First-principles data

TaNbAsP (Imm2) by GGA-PBE => volume 16.8 Å³ per atom
orthorhombic Ga2AsBr (Pmn21) by MACE-MPA-0 (machine-learned potential) (remark: doubtful: it relaxed to a cell whose proportions differ from the given one's by over 8%) => volume 30.7 Å³ per atom
cubic PtAg3 (Pm-3m) by EAM (force field) => volume 15.9 Å³ per atom
Sn3S2Se4 (Cm) by MACE-MPA-0+D3(BJ) (machine-learned potential) => volume 24.5 Å³ per atom
Ti2CN (P4/mmm) by r²SCAN => volume 9.8 Å³ per atom
rhombohedral BiInSe2Te (R3m) by optB86b-vdW => volume 29.3 Å³ per atom
tetragonal K2PdF4 (I4/mmm) by PET-MAD-S 1.6 (machine-learned potential) => volume 17.1 Å³ per atom
orthorhombic Co2PtPd (Pmmm) by SevenNet-0 (machine-learned potential) => volume 13.5 Å³ per atom